Relaxed structures from a DFT study of an adatom of Co on free-standing monolayer 1T-SnS2

They can include metastable forms and reference structures, such as a clean host or a free molecule. Learned potentials proposed many of the starting structures, and made any amorphous part.

A slab (CoS72Sn36, charge -1), relaxed in r2SCAN+rVV10:
109
Lattice="21.931 0 0 -10.9655 18.9928 0 0 0 19" pbc="T T F"
S 1.991 1.148 7.891
S 19.948 1.147 7.883
S 10.969 16.7 7.885
S 0.004 4.286 8.125
S -7.248 16.85 8.129
S 7.258 16.851 8.115
S 5.501 1.048 8.18
S 16.435 1.049 8.162
S 9.138 1.056 8.185
S 12.791 1.057 8.176
S 3.66 4.235 8.177
S 7.308 4.217 8.19
S 10.965 4.22 8.186
S 14.623 4.22 8.179
S 18.276 4.238 8.166
S -1.831 7.404 8.161
S 1.837 7.402 8.162
S 5.486 7.383 8.181
S 9.139 7.384 8.186
S 12.794 7.386 8.184
S 16.449 7.387 8.178
S 3.657 10.55 8.16
S 7.313 10.549 8.175
S -3.653 10.552 8.166
S 0.002 10.557 8.156
S 10.968 10.554 8.181
S 14.623 10.552 8.181
S -5.468 13.704 8.166
S -1.821 13.714 8.16
S 1.822 13.713 8.152
S 5.473 13.702 8.151
S 9.128 13.708 8.164
S 12.811 13.708 8.172
S -3.635 16.88 8.168
S -0.001 16.883 8.164
S 3.637 16.879 8.152
Sn 0.004 0 8.705
Sn -1.804 3.176 9.605
Sn 1.807 3.174 9.615
Sn 12.8 3.162 9.646
Sn 16.467 3.155 9.638
Sn -3.644 6.336 9.642
Sn 0.002 6.345 9.628
Sn 3.648 6.336 9.648
Sn 10.967 6.331 9.649
Sn 14.628 6.328 9.646
Sn -5.477 9.498 9.642
Sn -1.825 9.499 9.627
Sn 1.829 9.499 9.626
Sn 5.482 9.498 9.638
Sn 9.14 9.502 9.646
Sn 12.795 9.503 9.648
Sn -7.299 12.667 9.648
Sn -3.65 12.66 9.631
Sn 0.002 12.662 9.619
Sn 3.654 12.661 9.619
Sn 7.303 12.668 9.636
Sn 10.968 12.682 9.642
Sn -9.115 15.841 9.612
Sn -5.468 15.82 9.635
Sn -1.822 15.825 9.631
Sn 1.827 15.825 9.621
Sn 5.473 15.821 9.615
Sn 9.121 15.842 9.603
Sn -7.309 18.967 9.616
Sn 0.002 18.989 9.641
Sn 3.657 18.982 9.636
Sn 7.314 18.969 9.601
Sn 5.466 3.155 9.654
Sn 9.134 3.162 9.654
Sn 7.307 6.328 9.652
Sn -3.653 18.982 9.654
Co 0 0 11.054
S -0.002 2.118 11.084
S 3.633 2.097 11.084
S 7.31 2.109 11.117
S 10.97 2.11 11.112
S 14.628 2.107 11.102
S 18.3 2.096 11.069
S -1.824 5.315 11.095
S 1.826 5.318 11.1
S 5.481 5.275 11.114
S 9.142 5.278 11.117
S 12.795 5.276 11.112
S 16.453 5.272 11.104
S -3.656 8.448 11.104
S 7.312 8.444 11.11
S 10.967 8.441 11.112
S 14.622 8.44 11.11
S 0.002 8.457 11.094
S 3.66 8.452 11.104
S -5.475 11.599 11.107
S -1.821 11.608 11.093
S 1.829 11.609 11.088
S 5.479 11.602 11.097
S 9.139 11.612 11.103
S 12.793 11.611 11.108
S -7.271 14.752 11.102
S -3.638 14.763 11.1
S 0.006 14.768 11.091
S 3.646 14.765 11.085
S 7.274 14.755 11.087
S 10.964 14.798 11.073
S -9.132 17.934 11.088
S -5.446 17.913 11.106
S -1.814 17.935 11.109
S 1.824 17.935 11.099
S 5.45 17.914 11.087
S 9.131 17.935 11.077

A slab (CoS72Sn36, charge -1, net moment 2 μB), relaxed in r2SCAN+rVV10:
109
Lattice="21.931 0 0 -10.9655 18.9928 0 0 0 19" pbc="T T F"
S 2.027 1.172 7.887
S 19.934 1.174 7.887
S 10.982 16.678 7.885
S 16.454 1.049 8.134
S 5.484 1.056 8.147
S 9.146 1.06 8.142
S 12.787 1.059 8.137
S 0.004 4.249 8.108
S 3.657 4.222 8.146
S 7.308 4.219 8.146
S 10.962 4.21 8.138
S 14.614 4.218 8.125
S 18.266 4.231 8.106
S -1.816 7.402 8.109
S 1.827 7.4 8.127
S 5.491 7.39 8.142
S 9.127 7.387 8.137
S 12.795 7.386 8.125
S 16.436 7.393 8.113
S 7.31 10.544 8.135
S 10.96 10.546 8.123
S 14.621 10.537 8.112
S -3.652 10.553 8.11
S 0.007 10.551 8.117
S 3.659 10.552 8.13
S -5.462 13.719 8.107
S -1.824 13.724 8.117
S 1.836 13.722 8.124
S 5.473 13.721 8.131
S 9.135 13.724 8.131
S 12.798 13.703 8.103
S -7.283 16.872 8.105
S -3.643 16.876 8.127
S 0.003 16.886 8.13
S 3.654 16.873 8.132
S 7.289 16.87 8.12
Sn 0.012 0.008 8.699
Sn 10.967 0 9.604
Sn -1.831 3.196 9.559
Sn 1.812 3.175 9.601
Sn 5.48 3.163 9.612
Sn 9.136 3.165 9.612
Sn 12.794 3.164 9.603
Sn 16.448 3.166 9.586
Sn -3.657 6.345 9.579
Sn 0 6.348 9.591
Sn 3.654 6.335 9.61
Sn 7.309 6.33 9.612
Sn 10.964 6.33 9.601
Sn 14.62 6.33 9.59
Sn -5.481 9.497 9.578
Sn -1.826 9.501 9.578
Sn 1.83 9.501 9.592
Sn 5.484 9.497 9.603
Sn 9.137 9.497 9.601
Sn 12.793 9.496 9.588
Sn -7.299 12.654 9.577
Sn -3.65 12.661 9.577
Sn 0.004 12.664 9.584
Sn 3.657 12.663 9.595
Sn 7.308 12.665 9.604
Sn 10.966 12.661 9.583
Sn -9.113 15.809 9.556
Sn -5.468 15.819 9.59
Sn -1.822 15.827 9.591
Sn 1.83 15.828 9.595
Sn 5.479 15.825 9.606
Sn 9.129 15.838 9.596
Sn -7.311 18.974 9.601
Sn -3.653 18.989 9.611
Sn 3.657 18.989 9.607
Sn 7.317 18.979 9.6
S 18.302 2.123 11.029
S -1.834 5.305 11.043
S -3.659 8.458 11.046
S -5.471 11.595 11.045
S -1.832 11.604 11.048
S 12.789 11.601 11.048
S -7.288 14.752 11.041
S 10.989 14.788 11.025
Co 0.075 0.048 11.088
S 3.633 2.099 11.057
S 7.308 2.12 11.081
S 10.969 2.111 11.073
S 14.626 2.125 11.067
S -0.055 2.239 11.115
S 1.816 5.293 11.068
S 5.49 5.269 11.08
S 9.135 5.274 11.076
S 12.801 5.275 11.064
S 16.441 5.275 11.051
S 7.313 8.444 11.072
S 10.969 8.449 11.063
S 14.624 8.443 11.051
S -0.001 8.456 11.055
S 3.654 8.454 11.07
S 1.832 11.606 11.058
S 5.477 11.6 11.068
S 9.153 11.604 11.064
S -3.644 14.764 11.054
S 0.001 14.776 11.058
S 3.65 14.769 11.066
S 7.295 14.769 11.071
S -9.065 17.827 11.107
S -5.475 17.918 11.068
S -1.817 17.93 11.07
S 1.819 17.935 11.07
S 5.473 17.926 11.073
S 9.142 17.935 11.065

A slab (CoS72Sn36, charge -1, net moment 4 μB), relaxed in r2SCAN+rVV10:
109
Lattice="21.931 0 0 -10.9655 18.9928 0 0 0 19" pbc="T T F"
S 2.01 1.161 7.825
S 19.926 1.158 7.81
S 10.966 16.68 7.809
S 5.501 1.048 8.005
S 9.144 1.059 8.008
S 12.788 1.053 8.002
S 16.432 1.06 7.993
S 0.012 4.239 8.003
S 3.658 4.24 8.005
S 7.326 4.23 8.006
S 10.96 4.228 8.009
S 14.622 4.233 8
S 18.262 4.245 7.996
S -1.822 7.395 8.002
S 1.828 7.386 8.003
S 5.489 7.389 8.007
S 9.141 7.377 8.008
S 12.795 7.387 8.009
S 16.447 7.385 8.005
S 7.306 10.55 8
S 10.977 10.547 7.999
S -3.647 10.557 8.001
S -0.004 10.559 7.997
S 3.666 10.555 7.996
S 14.619 10.552 8.005
S -5.472 13.718 8.002
S -1.824 13.71 7.998
S 1.828 13.717 7.994
S 5.479 13.709 7.992
S 9.134 13.7 7.991
S 12.807 13.693 7.996
S -7.289 16.886 8.003
S -3.655 16.884 8.003
S 0.007 16.892 7.997
S 3.646 16.885 7.992
S 7.312 16.885 7.988
Sn 21.928 -0.002 8.711
Sn 18.247 -0.001 9.45
Sn 9.122 15.803 9.449
Sn 7.324 -0.002 9.478
Sn 10.967 0.002 9.471
Sn 14.61 0 9.467
Sn -1.839 3.196 9.457
Sn 1.839 3.193 9.466
Sn 5.495 3.173 9.471
Sn 9.142 3.168 9.48
Sn 12.792 3.168 9.476
Sn 16.438 3.175 9.462
Sn -3.658 6.345 9.474
Sn 3.66 6.344 9.477
Sn 7.314 6.334 9.479
Sn 10.967 6.332 9.479
Sn 14.62 6.334 9.477
Sn 0.002 6.35 9.478
Sn -5.481 9.498 9.474
Sn -1.826 9.502 9.467
Sn 1.83 9.502 9.466
Sn 5.485 9.498 9.47
Sn 9.14 9.495 9.475
Sn 12.796 9.495 9.477
Sn 10.968 12.648 9.46
Sn -7.3 12.653 9.473
Sn -3.65 12.661 9.468
Sn 0.002 12.664 9.463
Sn 3.655 12.662 9.46
Sn 7.305 12.653 9.466
Sn -9.118 15.803 9.458
Sn -5.466 15.82 9.479
Sn -1.821 15.827 9.467
Sn 1.827 15.828 9.461
Sn 5.471 15.821 9.466
Sn -7.281 18.989 9.466
S 3.634 2.098 10.92
S 7.318 2.11 10.947
S 10.961 2.105 10.945
S 14.629 2.11 10.938
S 18.281 2.099 10.909
S -1.833 5.301 10.939
S 1.833 5.294 10.942
S 5.487 5.283 10.946
S 9.139 5.277 10.946
S 12.793 5.285 10.945
S 16.445 5.274 10.94
S -3.649 8.445 10.942
S 3.664 8.447 10.941
S 7.303 8.44 10.944
S 10.973 8.437 10.945
S 14.615 8.438 10.946
S -0.005 8.451 10.942
S -5.476 11.611 10.942
S -1.823 11.61 10.935
S 1.829 11.618 10.932
S 5.48 11.605 10.934
S 9.142 11.615 10.937
S 12.789 11.606 10.94
S -7.292 14.755 10.939
S -3.65 14.763 10.943
S 0.01 14.767 10.933
S 3.642 14.764 10.933
S 7.307 14.756 10.929
S 10.958 14.781 10.908
S -5.466 17.935 10.942
S -1.819 17.943 10.942
S 1.824 17.937 10.935
S 5.468 17.943 10.93
S 0.001 2.23 10.985
S -9.035 17.881 10.984
S 9.042 17.883 10.965
Co 0.004 0.005 11.191

A slab (CoS72Sn36, charge -1, net moment 2 μB), relaxed in HSE06:
109
Lattice="21.9573 0 0 -10.9787 19.0156 0 0 0 19" pbc="T T F"
S 2.097 1.212 7.86
S 19.892 1.202 7.864
S 10.987 16.626 7.864
S 16.457 1.045 8.126
S 5.507 1.053 8.126
S 9.158 1.059 8.125
S 12.805 1.056 8.126
S 3.666 4.243 8.125
S 7.323 4.228 8.125
S 10.976 4.222 8.125
S 14.63 4.224 8.113
S 18.283 4.248 8.095
S 0.004 4.254 8.082
S -1.823 7.414 8.085
S 1.831 7.412 8.102
S 5.496 7.402 8.124
S 9.144 7.395 8.125
S 12.806 7.393 8.114
S 16.458 7.401 8.098
S -3.657 10.566 8.088
S 0.006 10.571 8.096
S 3.664 10.567 8.112
S 7.317 10.561 8.125
S 10.973 10.558 8.112
S 14.639 10.553 8.098
S -5.469 13.73 8.086
S -1.821 13.736 8.097
S 1.832 13.735 8.109
S 5.477 13.733 8.118
S 9.133 13.73 8.125
S 12.821 13.71 8.094
S -7.292 16.892 8.082
S -3.644 16.896 8.103
S 0.004 16.905 8.113
S 3.653 16.893 8.119
S 7.293 16.888 8.105
Sn 0.014 0.008 8.679
Sn -1.829 3.179 9.522
Sn -3.659 6.349 9.544
Sn -0.001 6.347 9.549
Sn -5.488 9.509 9.544
Sn -1.828 9.51 9.538
Sn -7.31 12.672 9.544
Sn -3.657 12.678 9.538
Sn 0.002 12.679 9.549
Sn -9.139 15.842 9.522
Sn -5.482 15.842 9.549
Sn 10.98 0 9.572
Sn 1.811 3.164 9.557
Sn 5.484 3.166 9.57
Sn 9.146 3.168 9.579
Sn 12.811 3.167 9.575
Sn 16.472 3.167 9.556
Sn 3.657 6.341 9.57
Sn 7.316 6.337 9.579
Sn 10.977 6.338 9.571
Sn 14.64 6.337 9.561
Sn 1.831 9.51 9.552
Sn 5.49 9.509 9.571
Sn 9.148 9.511 9.574
Sn 12.808 9.51 9.561
Sn 3.662 12.679 9.563
Sn 7.317 12.682 9.578
Sn 10.978 12.682 9.556
Sn -1.828 15.847 9.553
Sn 1.832 15.847 9.564
Sn 5.489 15.846 9.578
Sn 9.149 15.869 9.565
Sn -7.334 19.002 9.558
Sn -3.659 19.012 9.571
Sn 3.663 19.011 9.579
Sn 7.339 19.005 9.566
S 3.647 2.106 11.004
S 7.32 2.121 11.027
S 10.98 2.114 11.027
S 14.638 2.126 11.023
S 18.315 2.127 10.985
S -1.844 5.316 10.983
S 1.828 5.304 11.003
S 5.497 5.279 11.027
S 9.152 5.284 11.026
S 12.81 5.285 11.018
S 16.461 5.286 11.005
S -3.664 8.464 10.993
S -0.003 8.464 10.998
S 3.659 8.46 11.015
S 7.321 8.452 11.026
S 10.982 8.451 11.017
S 14.641 8.453 11.005
S -5.48 11.611 10.993
S -1.831 11.62 10.992
S 1.828 11.62 11.006
S 5.484 11.613 11.021
S 9.161 11.614 11.022
S 12.808 11.613 11.004
S -7.297 14.761 10.984
S -3.65 14.781 10.999
S -0.002 14.788 11.006
S 3.65 14.784 11.02
S 7.304 14.775 11.022
S 10.999 14.798 10.985
S -5.472 17.947 11.004
S 9.083 17.92 11.049
S -1.823 17.955 11.016
S 1.82 17.959 11.022
S 5.47 17.953 11.022
Co 0.07 0.043 11.14
S -0.044 2.313 11.085
S -9.002 17.822 11.083

A slab (CoS72Sn36, charge -1), relaxed in HSE06:
109
Lattice="21.9573 0 0 -10.9787 19.0156 0 0 0 19" pbc="T T F"
S 1.992 1.152 7.914
S 19.967 1.151 7.911
S 10.978 16.718 7.909
S -7.262 16.872 8.148
S 7.264 16.873 8.144
S 5.495 1.046 8.195
S 16.461 1.046 8.187
S 9.146 1.056 8.19
S 12.808 1.056 8.186
S 3.652 4.238 8.195
S 7.31 4.222 8.195
S 10.977 4.224 8.189
S 14.644 4.222 8.189
S 18.304 4.238 8.19
S 0 4.289 8.151
S -1.833 7.414 8.175
S 1.833 7.413 8.178
S 5.486 7.394 8.191
S 9.145 7.396 8.189
S 12.809 7.396 8.187
S 16.47 7.395 8.187
S -3.658 10.565 8.172
S 0 10.57 8.168
S 3.658 10.564 8.174
S 7.317 10.566 8.187
S 10.978 10.573 8.189
S 14.639 10.567 8.186
S -5.474 13.721 8.173
S -1.824 13.731 8.167
S 1.824 13.73 8.166
S 5.474 13.721 8.171
S 9.135 13.734 8.186
S 12.822 13.735 8.189
S -3.641 16.897 8.175
S 0 16.902 8.172
S 3.641 16.897 8.17
Sn 0.001 0.001 8.741
Sn -1.801 3.172 9.619
Sn 1.798 3.17 9.622
Sn 5.466 3.157 9.648
Sn 9.142 3.166 9.64
Sn 12.814 3.166 9.636
Sn 16.488 3.157 9.64
Sn -3.648 6.343 9.641
Sn 3.647 6.343 9.646
Sn 7.312 6.335 9.641
Sn 10.978 6.339 9.633
Sn 14.644 6.335 9.636
Sn 0 6.353 9.634
Sn -5.486 9.51 9.631
Sn -1.829 9.512 9.622
Sn 1.829 9.512 9.624
Sn 5.486 9.51 9.634
Sn 9.148 9.516 9.637
Sn 12.808 9.516 9.635
Sn -7.309 12.686 9.64
Sn -3.656 12.676 9.621
Sn 0 12.677 9.613
Sn 3.656 12.677 9.62
Sn 7.309 12.686 9.638
Sn 10.978 12.703 9.639
Sn -5.477 15.839 9.631
Sn -1.827 15.845 9.622
Sn 1.827 15.845 9.62
Sn 5.477 15.84 9.626
Sn -9.131 15.872 9.617
Sn 9.133 15.873 9.613
Sn -7.332 18.987 9.621
Sn -3.662 19.003 9.645
Sn 0 19.012 9.632
Sn 3.661 19.004 9.638
Sn 7.332 18.989 9.614
Co 0.001 -0.001 11.077
S -0.003 2.132 11.068
S 3.634 2.1 11.066
S 7.318 2.113 11.09
S 10.979 2.114 11.084
S 14.639 2.113 11.084
S 18.319 2.099 11.06
S -1.832 5.328 11.084
S 1.828 5.328 11.086
S 5.488 5.282 11.091
S 9.151 5.284 11.086
S 12.807 5.284 11.083
S 16.467 5.281 11.085
S -3.664 8.463 11.082
S -0.001 8.472 11.078
S 3.663 8.464 11.085
S 7.32 8.453 11.085
S 10.979 8.451 11.083
S 14.637 8.452 11.082
S -5.481 11.611 11.081
S -1.827 11.623 11.07
S 1.827 11.624 11.071
S 5.482 11.614 11.081
S 9.149 11.624 11.084
S 12.807 11.623 11.084
S -7.279 14.765 11.082
S -3.642 14.779 11.076
S 0.001 14.787 11.07
S 3.643 14.781 11.073
S 7.28 14.769 11.078
S 10.976 14.818 11.059
S -9.135 17.95 11.067
S -5.448 17.935 11.085
S 5.45 17.937 11.078
S -1.816 17.957 11.083
S 1.819 17.957 11.08
S 9.131 17.951 11.062

A slab (CoS72Sn36, charge -2, net moment 1 μB), relaxed in r2SCAN+rVV10:
109
Lattice="21.931 0 0 -10.9655 18.9928 0 0 0 19" pbc="T T F"
S 19.942 1.132 7.888
S 1.999 1.156 7.89
S 10.949 16.711 7.892
S 5.484 1.032 8.147
S 12.787 1.039 8.148
S 16.441 1.046 8.146
S 3.633 4.24 8.146
S 10.941 4.222 8.146
S 14.623 4.225 8.133
S 18.241 4.246 8.11
S 0.018 4.273 8.098
S -1.828 7.406 8.113
S 1.829 7.39 8.132
S 9.123 7.372 8.147
S 12.784 7.386 8.135
S 16.434 7.376 8.118
S -3.642 10.564 8.114
S -0.009 10.567 8.125
S 3.669 10.566 8.143
S 10.966 10.558 8.137
S 14.6 10.552 8.121
S -5.471 13.714 8.116
S -1.823 13.708 8.125
S 1.83 13.723 8.142
S 9.123 13.721 8.149
S 12.794 13.681 8.115
S -7.261 16.879 8.103
S -3.658 16.888 8.134
S 0.015 16.893 8.142
S 3.635 16.884 8.149
S 7.289 16.874 8.133
S 9.136 1.058 8.152
S 7.314 4.227 8.151
S 5.481 7.391 8.152
S 7.29 10.561 8.152
S 5.472 13.705 8.151
Sn 0.008 0.01 8.721
Sn 10.961 0.001 9.617
Sn -1.834 3.205 9.565
Sn 1.803 3.182 9.6
Sn 5.466 3.16 9.618
Sn 9.128 3.165 9.62
Sn 12.788 3.166 9.613
Sn 16.447 3.166 9.597
Sn -3.66 6.349 9.585
Sn 3.646 6.337 9.618
Sn 7.301 6.329 9.621
Sn 10.958 6.331 9.611
Sn 14.616 6.332 9.598
Sn -0.005 6.351 9.592
Sn -5.485 9.5 9.586
Sn -1.83 9.504 9.585
Sn 1.825 9.504 9.603
Sn 5.478 9.499 9.619
Sn 9.132 9.499 9.617
Sn 12.788 9.498 9.601
Sn -7.302 12.656 9.59
Sn -3.654 12.663 9.586
Sn -0.002 12.666 9.598
Sn 3.652 12.665 9.616
Sn 7.303 12.667 9.627
Sn 10.962 12.667 9.602
Sn -9.111 15.809 9.57
Sn -5.472 15.82 9.596
Sn -1.827 15.828 9.603
Sn 1.824 15.83 9.615
Sn 5.473 15.826 9.627
Sn 9.125 15.84 9.612
Sn -7.313 18.971 9.606
Sn -3.658 18.989 9.619
Sn 3.651 18.991 9.623
Sn 7.31 18.982 9.61
S 18.278 2.112 11.043
S 10.964 14.78 11.048
Co 0.067 0.043 11.095
S 3.607 2.088 11.065
S 7.316 2.106 11.09
S 10.949 2.107 11.086
S 14.636 2.116 11.08
S -0.041 2.201 11.105
S -1.842 5.337 11.053
S 1.813 5.305 11.073
S 5.477 5.29 11.089
S 9.132 5.277 11.085
S 12.793 5.296 11.076
S 16.443 5.281 11.059
S -3.651 8.449 11.056
S -0.021 8.45 11.064
S 3.663 8.444 11.084
S 7.295 8.435 11.088
S 10.979 8.437 11.078
S 14.606 8.436 11.063
S -5.477 11.613 11.058
S -1.834 11.608 11.059
S 1.823 11.624 11.077
S 5.475 11.603 11.089
S 9.146 11.624 11.084
S 12.791 11.606 11.063
S -7.269 14.737 11.058
S -3.662 14.756 11.066
S 0.009 14.767 11.076
S 3.631 14.764 11.09
S 7.305 14.761 11.092
S -9.083 17.865 11.112
S -5.469 17.918 11.077
S 1.816 17.94 11.087
S 5.465 17.947 11.09
S 9.139 17.945 11.071
S -1.824 17.951 11.084

A slab (CoS72Sn36, charge -2, net moment 1 μB), relaxed in r2SCAN+rVV10:
109
Lattice="21.931 0 0 -10.9655 18.9928 0 0 0 19" pbc="T T F"
S 2.008 1.164 7.882
S 19.936 1.152 7.888
S 10.962 16.691 7.886
S 5.488 1.049 8.137
S 9.143 1.063 8.143
S 12.786 1.055 8.143
S 16.442 1.054 8.141
S 3.643 4.233 8.143
S 7.31 4.225 8.146
S 10.954 4.216 8.143
S 14.619 4.223 8.136
S 18.257 4.238 8.12
S 0.007 4.269 8.105
S -1.824 7.407 8.119
S 1.825 7.4 8.132
S 5.486 7.395 8.147
S 9.125 7.387 8.144
S 12.792 7.392 8.135
S 16.436 7.388 8.124
S 14.612 10.545 8.124
S -3.648 10.558 8.117
S -0.002 10.559 8.124
S 3.662 10.56 8.139
S 7.301 10.552 8.147
S 10.963 10.555 8.137
S -5.467 13.717 8.115
S -1.824 13.717 8.121
S 1.833 13.724 8.134
S 5.47 13.715 8.143
S 9.128 13.724 8.144
S 12.796 13.698 8.117
S -7.267 16.868 8.1
S -3.649 16.879 8.126
S 0.009 16.888 8.135
S 3.643 16.878 8.141
S 7.282 16.868 8.125
Sn 0.009 0.007 8.711
Sn 10.963 0.002 9.609
Sn 14.618 -0.001 9.618
Sn -1.828 3.196 9.575
Sn 1.806 3.178 9.599
Sn 5.468 3.162 9.611
Sn 9.13 3.167 9.613
Sn 12.791 3.168 9.611
Sn 16.45 3.167 9.601
Sn -3.656 6.345 9.594
Sn -0.003 6.349 9.598
Sn 3.648 6.337 9.616
Sn 7.303 6.331 9.616
Sn 10.961 6.334 9.608
Sn 14.619 6.334 9.601
Sn -5.483 9.501 9.59
Sn -1.829 9.504 9.588
Sn 1.827 9.503 9.601
Sn 5.48 9.5 9.613
Sn 9.135 9.502 9.612
Sn 12.79 9.501 9.601
Sn -7.302 12.66 9.591
Sn -3.653 12.664 9.585
Sn 0 12.666 9.593
Sn 3.654 12.666 9.608
Sn 7.305 12.669 9.621
Sn 10.964 12.672 9.601
Sn -9.114 15.818 9.572
Sn -5.471 15.822 9.592
Sn -1.826 15.83 9.596
Sn 1.826 15.831 9.606
Sn 5.474 15.827 9.618
Sn 9.126 15.842 9.604
Sn -7.308 18.975 9.593
Sn -3.656 18.99 9.61
Sn 7.309 18.983 9.602
S 18.285 2.115 11.046
S 10.971 14.789 11.047
Co 0.056 0.022 11.098
S 3.624 2.096 11.06
S 7.311 2.118 11.081
S 10.957 2.114 11.079
S 14.626 2.125 11.078
S -0.036 2.19 11.103
S -1.834 5.323 11.061
S 1.813 5.303 11.074
S 5.485 5.278 11.084
S 9.131 5.275 11.08
S 12.796 5.284 11.075
S 16.44 5.278 11.065
S 7.305 8.442 11.082
S 10.971 8.448 11.075
S 14.614 8.444 11.065
S -3.656 8.457 11.06
S -0.011 8.456 11.065
S 3.659 8.453 11.08
S -5.475 11.605 11.059
S -1.834 11.607 11.058
S 1.828 11.614 11.071
S 5.474 11.602 11.083
S 9.149 11.612 11.08
S 12.788 11.604 11.064
S -7.274 14.751 11.057
S -3.653 14.765 11.061
S 0.003 14.777 11.068
S 3.639 14.769 11.08
S 7.296 14.77 11.086
S -9.066 17.866 11.118
S -5.465 17.917 11.069
S -1.82 17.942 11.075
S 1.814 17.938 11.08
S 5.463 17.933 11.084
S 9.125 17.942 11.078

A slab (CoS72Sn36, charge -2, net moment 1 μB), relaxed in r2SCAN+rVV10:
109
Lattice="21.931 0 0 -10.9655 18.9928 0 0 0 19" pbc="T T F"
S 2.003 1.157 7.88
S 19.93 1.155 7.882
S 10.965 16.695 7.883
S 5.486 1.044 8.139
S 16.446 1.045 8.141
S 9.146 1.055 8.145
S 12.786 1.053 8.146
S 3.659 4.235 8.126
S 7.312 4.222 8.14
S 10.964 4.212 8.143
S 14.62 4.221 8.139
S 18.266 4.236 8.122
S 0.001 4.27 8.098
S -1.823 7.401 8.118
S 1.824 7.399 8.12
S 5.492 7.389 8.133
S 9.13 7.383 8.138
S 12.799 7.384 8.136
S 16.437 7.387 8.129
S 7.308 10.547 8.133
S 14.619 10.545 8.128
S -3.653 10.559 8.122
S 0 10.559 8.119
S 3.657 10.56 8.126
S 10.965 10.552 8.133
S -5.466 13.712 8.123
S -1.828 13.718 8.125
S 1.831 13.719 8.128
S 5.467 13.713 8.13
S 9.132 13.708 8.128
S 12.797 13.702 8.122
S -7.27 16.868 8.106
S -3.645 16.877 8.132
S 0.003 16.888 8.137
S 3.645 16.877 8.137
S 7.274 16.869 8.113
Sn 0.002 0.009 8.711
Sn 10.965 -0.001 9.612
Sn -1.821 3.189 9.578
Sn 1.817 3.185 9.583
Sn 5.472 3.16 9.604
Sn 9.134 3.163 9.613
Sn 12.796 3.163 9.613
Sn 16.457 3.161 9.604
Sn -3.653 6.339 9.597
Sn 0 6.347 9.59
Sn 3.652 6.337 9.6
Sn 7.307 6.328 9.607
Sn 10.965 6.329 9.607
Sn 14.623 6.328 9.605
Sn -5.481 9.497 9.595
Sn -1.827 9.5 9.587
Sn 1.828 9.5 9.59
Sn 5.481 9.497 9.6
Sn 9.137 9.497 9.604
Sn 12.793 9.497 9.602
Sn -7.303 12.66 9.598
Sn -3.653 12.661 9.591
Sn 0 12.663 9.591
Sn 3.654 12.662 9.597
Sn 7.304 12.662 9.605
Sn 10.965 12.667 9.596
Sn -9.118 15.822 9.578
Sn -5.473 15.821 9.6
Sn -1.826 15.827 9.601
Sn 1.827 15.827 9.604
Sn 5.474 15.822 9.607
Sn 9.121 15.827 9.585
Sn -7.313 18.974 9.595
Sn -3.657 18.987 9.614
Sn 3.657 18.988 9.618
Sn 7.314 18.976 9.598
S 18.296 2.104 11.05
S 10.967 14.78 11.04
Co 0.012 0.042 11.1
S 3.631 2.099 11.052
S 7.307 2.116 11.08
S 10.964 2.108 11.081
S 14.625 2.118 11.081
S -0.007 2.215 11.12
S -1.825 5.316 11.06
S 1.821 5.311 11.062
S 5.488 5.276 11.072
S 9.131 5.277 11.077
S 12.799 5.279 11.076
S 16.442 5.277 11.069
S -0.002 8.45 11.059
S 3.658 8.449 11.067
S 7.31 8.436 11.071
S 10.967 8.443 11.072
S 14.619 8.437 11.068
S -3.658 8.45 11.063
S -5.473 11.6 11.064
S -1.833 11.607 11.059
S 1.832 11.608 11.062
S 5.474 11.6 11.07
S 9.148 11.606 11.069
S 12.785 11.604 11.065
S -7.282 14.752 11.065
S -3.648 14.76 11.067
S 0.001 14.772 11.069
S 3.645 14.761 11.072
S 7.287 14.755 11.072
S -9.107 17.892 11.088
S -5.47 17.92 11.074
S -1.818 17.938 11.079
S 1.817 17.937 11.081
S 5.471 17.924 11.079
S 9.12 17.907 11.082
